* rhombohedral Bi1 K1 O6 Zr2 [#146]: HSE12s mean atomic volume 14.2 Å³ per atom